C₂H₅* → C₂H₄* + H* on the Si-terminated (10-11) surface of hexagonal MoSi₂
functional: harmonic transition-state theory on RPBE//rev-vdW-DF2
remark: the surface itself rearranges
log10(kf/s⁻¹) at 200 °C: -3.4
log10(kf/s⁻¹) at 300 °C: -0.7
log10(kf/s⁻¹) at 400 °C: 1.2
log10 of the site-normalized backward rate constant in s⁻¹ at unit coverages, 300 °C: -0.6

MoI* dissociation to Mo* and I* on Mo(110) at a preadsorbed Si coverage of 14.3 nm⁻², 1.12 nm² of surface per periodic cell
functional: harmonic transition-state theory on r2SCAN+rVV10//rev-vdW-DF2
remark: the same calculation in rev-vdW-DF2 missed its lab check on clean surfaces' barriers; the surface itself rearranges; an adsorbed state may be short-lived; the layer rearranges into a higher form than its reference, and a lower one may exist
log10(kf/s⁻¹) at 200 °C: 9.6
log10(kf/s⁻¹) at 300 °C: 10.1
log10(kf/s⁻¹) at 400 °C: 10.4

SiF₄* → SiF₃* + F* on C49 TiSi₂(021) (Si-terminated, a < c < b setting)
functional: harmonic transition-state theory on r2SCAN+rVV10//rev-vdW-DF2
remark: the same calculation in rev-vdW-DF2 missed its lab check on barriers; DFT didn't follow the whole path
log10(kf/s⁻¹) at 200 °C: 6.6
log10(kf/s⁻¹) at 300 °C: 7.5
log10(kf/s⁻¹) at 400 °C: 8.1
log10 of the site-normalized backward rate constant in s⁻¹ at unit coverages, 300 °C: 3.3
log₁₀ of the surface reaction probability per collision from the gas phase at 300 °C: -5.7

bond cleavage in MoO₂Cl* yielding MoO₂* and Cl* on the Mo/N-terminated (001) facet of β-phase Mo₂N
functional: harmonic transition-state theory on RPBE//rev-vdW-DF2
log10(kf/s⁻¹) at 200 °C: 7.7
log10(kf/s⁻¹) at 300 °C: 8.6
log10(kf/s⁻¹) at 400 °C: 9.3
log10 of the site-normalized backward rate constant in s⁻¹ at unit coverages, 300 °C: 5.9